* Mg(BF4)F (#15), negative charge carriers (e⁻): HSE06 + spin-orbit coupling Seebeck coefficient at 900 K and a carrier concentration of 1e+18 cm⁻³ -573 uV/K, Seebeck coefficient at 900 K and a carrier concentration of 1e+19 cm⁻³ -376 uV/K, Seebeck coefficient at 900 K and a carrier concentration of 1e+20 cm⁻³ -188 uV/K
* C10H26IKN2O6 (#2), negative charge carriers (e⁻): r2SCAN + spin-orbit coupling Seebeck coefficient at 900 K and a carrier concentration of 1e+18 cm⁻³ -780 uV/K, Seebeck coefficient at 900 K and a carrier concentration of 1e+19 cm⁻³ -581 uV/K, Seebeck coefficient at 900 K and a carrier concentration of 1e+20 cm⁻³ -383 uV/K, Seebeck coefficient at 900 K and a carrier concentration of 1e+21 cm⁻³ -182 uV/K
* BaBiO2(NO3) (#8), holes: r2SCAN + spin-orbit coupling Seebeck coefficient at 900 K and a carrier concentration of 1e+18 cm⁻³ 742 uV/K, Seebeck coefficient at 900 K and a carrier concentration of 1e+19 cm⁻³ 544 uV/K, Seebeck coefficient at 900 K and a carrier concentration of 1e+20 cm⁻³ 346 uV/K, Seebeck coefficient at 900 K and a carrier concentration of 1e+21 cm⁻³ 154 uV/K
* ZnBeS2 (#8), negative charge carriers (e⁻): r2SCAN + spin-orbit coupling Seebeck coefficient at 900 K and a carrier concentration of 1e+18 cm⁻³ -633 uV/K, Seebeck coefficient at 900 K and a carrier concentration of 1e+19 cm⁻³ -436 uV/K, Seebeck coefficient at 900 K and a carrier concentration of 1e+20 cm⁻³ -245 uV/K, Seebeck coefficient at 900 K and a carrier concentration of 1e+21 cm⁻³ -91 uV/K